amorphous In-Ga mixed oxide with a molar In-to-Ga ratio of 2:1, In atom (bonded to 6 O at 2.07 to 2.43 Å), quenched sample no. 4, free of defects / HSE06 on r2SCAN geometries (remark: such values missed their lab check, which had only other elements; a learned potential made the glass) / QCC C_Q for In-115: 229 MHz
interstitial Ir atom in amorphous SiOC with 9% C and no H, charge state +2, E$_F$ at midgap, averaged over the lowest-energy site of each cell / r2SCAN+rVV10 on r2SCAN geometries (remark: not checked against measurements; the glass is a bond-switching model) / E$_{sol}$ (ref. bulk Ir): 5.91 eV / formation energy with μ_Ir set to the energy of an isolated Ir atom: -1.66 eV
reaction Rh(cod)(Cp)* → Rh(cod)* + (Cp)* on Rh(211) precovered with 11.2 H per nm², 1.78 nm² cell, cod: 1,5-cyclooctadiene / r2SCAN+rVV10//rev-vdW-DF2 (remark: the same calculation in rev-vdW-DF2 missed its lab check on clean surfaces' barriers; the barrier may be too high, as the path starts above the reactants' lowest state; the slab's lower magnetic state isn't used) / transition-state energy referenced to the vapor-phase reactant: -2.13 eV / E$_{TS}$(covered) − E$_{TS}$(clean), both relative to the gas phase: 1.32 eV
gas-phase dissociative ionization e⁻ + NbCl5(SMe2) → NbCl5 + Me2S⁺ + 2 e⁻ / ωB97M-V//ωB97X-D3(BJ) (remark: not checked against measurements) / 0 K thermochemical threshold energy: 9.43 eV
amorphous In-Zn mixed oxide with a molar In-to-Zn ratio of 2:1, O atom (neighbours In at 2.08 Å (which has 6 O), In at 2.12 Å (5 O), In at 2.14 Å (5 O)), defect-free, melt-quenched sample 4, broadened by 1 eV, energy scale aligned to the experimental peak of ZnO / r2SCAN with a full core hole (remark: such values missed their lab check; a learned potential made the glass) / oxygen K-edge XAS onset (0.25 Mb cross-section threshold): 531.10 eV / E$_{centroid}$ (O K-edge XAS, 528–548 eV): 538.22 eV / energy position of peak 1 of 3 in the O K-edge X-ray absorption near-edge structure: 532.8 eV / energy of the 2nd of 3 peaks in the O K-edge XANES: 535.7 eV / photon energy at the 3rd of 3 O K-edge absorption maxima: 539.6 eV
a shorted capacitor of polar (Pca21) Hf0.5Zr0.5O2 (001) on Ti-ended TiN(111) and under Ta-ended TaN(111), 8 cation planes thick, ordered alloy, rock-salt TiN and rock-salt TaN strained to fit the film, abrupt single-domain model, polarization counted from cubic fluorite, polarized toward the top interface, at the interface that the polarization points away from / r2SCAN+rVV10 (remark: not checked against measurements) / distance along the interface normal from the film's last cations to the 1st electrode layer: 2.80 Å / out-of-plane buckling of the electrode's atomic layer adjacent to the film: 0.16 Å / Bader charge per unit area of the electrode half nearer the interface: 6.12 e/nm² / average net charge on the film's outermost oxygen atoms from Bader analysis: -1.40 e / height of the film's outermost O atom relative to its last cation plane: 1.70 Å
α-cristobalite SiO2(101) with 4.9 single silanols per nm², Co atom (in a molecule with no bond to the surface; bonded to 5 C and Co; one of 2 alike) of intact adsorbed dicobalt hexacarbonyl tert-butylacetylene, coverage 0.61 per nm² / PBEsol ΔSCF on r2SCAN+rVV10 geometries (remark: not checked against measurements; less sure for a transition metal in a compound) / core-level Co 2p3/2 binding-energy shift (relative to Co bonded to 5 C and Co in gaseous CCTBA): -0.38 eV
gaseous Hf(Si(OH)3)(CH3O)2Cp / ωB97X-D3(BJ) / dipole moment: 2.63 D
amorphous In-Ga-Zn oxide (In:Ga:Zn = 1:1:2), O atom (bonded to 3 In and 1 Ga; to 3 In and 1 Zn without the defect; 3.61 Å from the defect) at an O vacancy holding one H (charge -1; as H on metal; the missing O was bonded to 1 In, 1 Ga and 2 Zn; nearest metals In at 1.7 Å, Zn at 2.1 Å, Zn at 2.2 Å, Ga at 2.6 Å and Ga at 3.5 Å) / r²SCAN (remark: such values missed their lab check; a learned potential made the glass; metals trap two of the electrons, and in HSE06 such forms are almost never as stable as charge +1) / ¹⁷O quadrupole coupling C_Q (eQV_zz/h): 2.73 MHz / electric-field-gradient (EFG) asymmetry η: 0.37
BAs (F-43m) at 6.25% Si occupancy of the B site (2.3×10²¹ Si atoms per cm³), periodic dopants in charge state q = 0, undoped lattice parameters from r2SCAN, w/o SOC / TASK on r2SCAN geometries (remark: not checked against measurements) / number of conduction electrons per impurity atom: 1
glassy Ga$_2$O$_3$, O atom (bonded to 3 Ga at 1.83 to 1.99 Å), quenched sample no. 7, free of defects / HSE06 on r2SCAN geometries (remark: such values missed their lab check; a learned potential made the glass) / ¹⁷O quadrupole coupling C_Q (eQV_zz/h): 6.21 MHz
O interstitial near the amorphous Al$_2$O$_3$/amorphous In$_3$GaZn$_2$O$_8$ interface, 1.3 Å inside a-Al$_2$O$_3$ from interface 1, coordinated by 2 O (q = +2) or 3 Al (q = -2), E$_F$ = E$_V$ of a-In$_3$GaZn$_2$O$_8$, O$_2$ molecule reference / HISS (remark: one site in one model; includes a wider rearrangement of the stack; not checked against measurements) / E$_{form}$(q = +1): -0.44 eV